Simulation summary

Task: estimate the DFT (r2SCAN) result for AlSb (aluminum antimonide) (F-43m, #216) (fully relaxed (111)[-1-12] shear deformation).
Answer: true shear stress at a shear strain of 21% 6.67 GPa, true shear stress at a shear strain of 24.5% 7.45 GPa, true shear stress at a shear strain of 28% 7.99 GPa and true shear stress at a shear strain of 31.5% 7.74 GPa

Task: estimate the RPBE result for Ag (Fm-3m) (in shear on (001) along [110], other stresses relaxed) (remark: past the first instability in r2SCAN).
Answer: true shear stress at a shear strain of 14% 3.46 GPa, true shear stress at a shear strain of 17.5% 3.72 GPa, true shear stress at a shear strain of 21% 3.76 GPa, true shear stress at a shear strain of 24.5% 3.69 GPa and true shear stress at a shear strain of 28% 3.50 GPa

Task: estimate the DFT-PBEsol result for AlAs (F-43m) (in shear on (001) along [100], other stresses relaxed).
Answer: true shear stress at a shear strain of 1.4% 0.73 GPa, true shear stress at a shear strain of 3.5% 1.81 GPa, true shear stress at a shear strain of 7% 3.61 GPa, true shear stress at a shear strain of 10.5% 5.36 GPa, true shear stress at a shear strain of 14% 7.09 GPa and true shear stress at a shear strain of 17.5% 8.61 GPa

Task: estimate the DFT (r2SCAN) result for CuZn (Pm-3m) (in shear on (110) along [1-11], other stresses relaxed) (remark: so low a stress is rough, and there may be a later peak).
Answer: true shear stress at a shear strain of 7% 0.58 GPa

Q: What does RPBE give for Zr (zirconium) (P6₃/mmc, #194) (fully relaxed (0001)[2-1-10] shear deformation)?
A: The true shear stress at a shear strain of 1.4% is 0.40 GPa, the true shear stress at a shear strain of 3.5% is 0.98 GPa, the true shear stress at a shear strain of 7% is 1.86 GPa, the true shear stress at a shear strain of 10.5% is 2.59 GPa, the true shear stress at a shear strain of 14% is 3.06 GPa and the true shear stress at a shear strain of 16.1% is 3.13 GPa.

Q: What does DFT (r2SCAN) give for Cu₆Sn₅ (C2/c, #15) (η′-phase structure, axes b < c < a, β = 98°, in shear on (100) along [010], other stresses relaxed)?
A: The true shear stress at a shear strain of 1.4% is 0.58 GPa, the true shear stress at a shear strain of 3.5% is 1.42 GPa, the true shear stress at a shear strain of 7% is 2.82 GPa, the true shear stress at a shear strain of 10.5% is 4.20 GPa, the true shear stress at a shear strain of 14% is 5.44 GPa and the true shear stress at a shear strain of 17.5% is 6.03 GPa.

Task: estimate the RPBE result for TaSi₂ (tantalum disilicide) (P6₂22, #180) (C40 phase, pure shear stress on the (11-20) plane in the [0001] direction).
Answer: true shear stress at a shear strain of 19.2% 20.0 GPa and true shear stress at a shear strain of 21% 19.3 GPa

Q: What does DFT (r2SCAN) give for MgAl₂O₄ (magnesium aluminate) (Fd-3m, #227) (spinel structure, shear on (111) along [-1-12], other stresses relaxed)?
A: The true shear stress at a shear strain of 21% is 18.1 GPa.

Q: What does DFT-PBEsol give for NiAl (Pm-3m) (in shear on (112) along [11-1], other stresses relaxed) (remark: past the first instability in r2SCAN)?
A: The true shear stress at a shear strain of 14% is 9.60 GPa, the true shear stress at a shear strain of 17.5% is 12.1 GPa, the true shear stress at a shear strain of 21% is 14.2 GPa, the true shear stress at a shear strain of 24.5% is 15.8 GPa, the true shear stress at a shear strain of 28% is 16.5 GPa and the true shear stress at a shear strain of 31.5% is 16.4 GPa.

Q: What does DFT-PBEsol give for PtAl2 (Fm-3m) (fluorite-type structure, in shear on (110) along [1-10], other stresses relaxed) (remark: past the peak, where the crystal may have given way; past the first instability in r2SCAN)?
A: The true shear stress at a shear strain of 43.8% is 14.3 GPa.

Q: What does DFT-PBEsol give for MgF₂ (magnesium fluoride) (P4₂/mnm, #136) (rutile-type, [010] shear of (001) planes, otherwise stress-free)?
A: The true shear stress at a shear strain of 21% is 10.4 GPa, the true shear stress at a shear strain of 24.5% is 12.0 GPa, the true shear stress at a shear strain of 28% is 13.4 GPa, the true shear stress at a shear strain of 31.5% is 14.8 GPa, the true shear stress at a shear strain of 32.4% is 15.1 GPa and the true shear stress at a shear strain of 33.7% is 15.3 GPa.

Q: What does RPBE give for CoAl (cobalt aluminide) (Pm-3m, #221) (fully relaxed (110)[1-11] shear deformation)?
A: The true shear stress at a shear strain of 1.4% is 1.20 GPa, the true shear stress at a shear strain of 3.5% is 2.89 GPa, the true shear stress at a shear strain of 7% is 5.35 GPa, the true shear stress at a shear strain of 10.5% is 7.53 GPa, the true shear stress at a shear strain of 14% is 9.39 GPa and the true shear stress at a shear strain of 17.5% is 10.7 GPa.

Task: estimate the DFT (r2SCAN) result for Ag3Sn (Pmmn) (D0a structure, axes b < c < a, in shear on (010) along [100], other stresses relaxed).
Answer: true shear stress at a shear strain of 12.1% 2.66 GPa, true shear stress at a shear strain of 14% 2.59 GPa and true shear stress at a shear strain of 17.5% 2.38 GPa